Crystal & Symmetry & System & Functional & Result & expt. \\
\hline
orthorhombic perovskite BaTiO$_{3}$ & - & - & GGA-PBEsol & frequency of the lowest Γ-point optical mode (negative values denote imaginary frequencies) -78.53 cm-1 & - \\
ordered In$_{0.8}$Ga$_{0.2}$As & R3m, No. 160 & - & MACE-MPA-0 (machine-learned potential) & frequency of the lowest Γ-point optical mode (negative values denote imaginary frequencies) 31.09 cm-1 & - \\
NbZrSi$_{2}$O$_{8}$ & I-4m2, No. 119 & - & SevenNet-0 (machine-learned potential) & frequency of the lowest Γ-point optical mode (negative values denote imaginary frequencies) 125.7 cm-1 & - \\
stannite-type Cu$_{2}$ZnSnSe$_{4}$ & - & P = 6 GPa & GGA-PBEsol & frequency of the lowest Γ-point optical mode (negative values denote imaginary frequencies) 41.38 cm-1 & - \\
TiO$_{2}$ & P6$_{2}$22, No. 180 & -1% biaxial strain parallel to (10-10) & GGA-PBE & frequency of the lowest Γ-point optical mode (negative values denote imaginary frequencies) -34.65 cm-1; ε$_{∞}$ (isotropic average) 3.655; static refractive index n(0) averaged over directions 1.912 & unstrained TiO2 (anatase, I41/amd): refractive index = 2.52 (mean index); unstrained TiO2 (rutile, P42/mnm): electronic permittivity = 7.37 (weighted mean over directions) \\
ordered Hf$_{0.5}$Ti$_{0.5}$C & P4/mmm, No. 123 & - & GGA-PBEsol & frequency of the lowest Γ-point optical mode (negative values denote imaginary frequencies) 228.1 cm-1 & - \\
h-MgO & P6$_{3}$/mmc, No. 194 & -1.6% biaxial strain parallel to (11-20) & rigid-ion Morse (force field) & frequency of the lowest Γ-point optical mode (negative values denote imaginary frequencies) 253.7 cm-1 & - \\
Na4H3F & P4/mmm & +0.75% shear strain between [110] and [001] & SevenNet-l3i5 (machine-learned potential) & frequency of the lowest Γ-point optical mode (negative values denote imaginary frequencies) 92.71 cm-1 & - \\
PtTe$_{2}$ & P-3m1, No. 164 & - & PBE+D3(BJ) & frequency of the lowest Γ-point optical mode (negative values denote imaginary frequencies) 103.5 cm-1 & - \\
AuScSe$_{2}$ & P3m1, No. 156 & - & GGA-PBEsol & frequency of the lowest Γ-point optical mode (negative values denote imaginary frequencies) 65.26 cm-1 & - \\
GeSSe & P3m1, No. 156 & - & PET-MAD-S 1.6+D3(BJ) (machine-learned potential) & frequency of the lowest Γ-point optical mode (negative values denote imaginary frequencies) 138.2 cm-1 & - \\
SrAg$_{2}$Si$_{2}$ & I4/mmm, No. 139 & +1% biaxial strain parallel to (001) & GGA-PBEsol & frequency of the lowest Γ-point optical mode (negative values denote imaginary frequencies) 84.70 cm-1 & - \\
SnSi3 & P-4m2 & - & GGA-PBEsol & frequency of the lowest Γ-point optical mode (negative values denote imaginary frequencies) 88.36 cm-1 & - \\
ordered AlSb$_{0.75}$As$_{0.25}$ & P-43m, No. 215 & - & GGA-PBEsol & frequency of the lowest Γ-point optical mode (negative values denote imaginary frequencies) 64.30 cm-1 & - \\
TaMoN & P3m1, No. 156 & - & PET-OMAD-S (machine-learned potential) & frequency of the lowest Γ-point optical mode (negative values denote imaginary frequencies) 113.4 cm-1 & - \\
W2MoSi6 & C222 & +3% biaxial strain in the (001) plane, other dimensions held & GGA-PBE & frequency of the lowest Γ-point optical mode (negative values denote imaginary frequencies) 135.8 cm-1 & - \\
C15 HfNi$_{2}$ & - & - & GGA-PBEsol & frequency of the lowest Γ-point optical mode (negative values denote imaginary frequencies) 88.04 cm-1 & - \\
ordered LuGa$_{0.5}$Al$_{0.5}$O$_{3}$ & R3, No. 146 & - & MACE-MPA-0 (machine-learned potential) & frequency of the lowest Γ-point optical mode (negative values denote imaginary frequencies) 125.1 cm-1 & - \\
spinel Sn$_{3}$N$_{4}$ & - & - & GGA-PBEsol & frequency of the lowest Γ-point optical mode (negative values denote imaginary frequencies) 99.93 cm-1 & - \\
SrMgH4 & Cmc21 & at 4 GPa & GGA-PBE & frequency of the lowest Γ-point optical mode (negative values denote imaginary frequencies) 87.05 cm-1; ε$_{∞}$ (isotropic average) 4.316 & - \\
ordered Ga$_{0.8}$Al$_{0.2}$N & I-4, No. 82 & - & MACE-MPA-0 (machine-learned potential) & frequency of the lowest Γ-point optical mode (negative values denote imaginary frequencies) 176.9 cm-1 & - \\
BaNa$_{2}$S$_{2}$ & P-3m1, No. 164 & - & PET-OMAD-S+D3(BJ) (machine-learned potential) & frequency of the lowest Γ-point optical mode (negative values denote imaginary frequencies) 111.1 cm-1 & - \\
ordered Al$_{0.75}$In$_{0.25}$P & Amm2, No. 38 & uniaxial strain ∥ [100]: +2.25% & GGA-PBE & frequency of the lowest Γ-point optical mode (negative values denote imaginary frequencies) 69.26 cm-1; ε$_{∞}$ (isotropic average) 8.824 & - \\
rock-salt ZnO & Fm-3m, No. 225 & uniaxial strain ∥ [110]: +1% & SevenNet-l3i5+D3(BJ) (machine-learned potential) & frequency of the lowest Γ-point optical mode (negative values denote imaginary frequencies) 203.4 cm-1 & - \\